Within r²SCAN, an O vacancy holding one H (charge 0; as H on metal; the missing O was bonded to 1 In and 3 Zn; nearest metals In at 1.6 Å, Zn at 2.2 Å, Zn at 2.3 Å, Zn at 3.0 Å and In at 3.2 Å) in InGaZnO4 in the amorphous state (remark: not checked against measurements; a learned potential made the glass; it may ionize in a larger cell; this form is never the stable one in HSE06) is found to have an rms EPR linewidth ΔB_rms (whole pattern, In, Ga and H hyperfine structure) of 426.4 mT, an rms EPR linewidth ΔB_rms (whole pattern, In, Ga and H hyperfine structure, top-contributing nucleus left out) of 25.7 mT and a spin participation ratio (as a fraction of a cell of about 170 atoms) of 0.049.